Computed values

Formula & Method & Remark & Result \\
\hline
P2 adsorbed on Mo(321) & rev-vdW-DF2 & some starts fell apart, so it may be short-lived & minimum bond length from adsorbed-species phosphorus to surface molybdenum 2.44 angstrom; adsorbate P–P bond length 2.22 angstrom \\
PF$_{3}$/t-MoSi$_{2}$(112) (Si-terminated) & rev-vdW-DF2 & - & minimum bond length from adsorbed-species phosphorus to surface molybdenum 2.38 angstrom; minimum bond length from adsorbed-species phosphorus to surface silicon 2.75 angstrom; longest F-P bond length in the adsorbate 1.61 angstrom \\
PH$_{3}$ on the Si-terminated (110) surface of Mo$_{3}$Si & rev-vdW-DF2 & - & minimum bond length from adsorbed-species phosphorus to surface molybdenum 2.47 angstrom; longest P-H bond length in the adsorbate 1.43 angstrom \\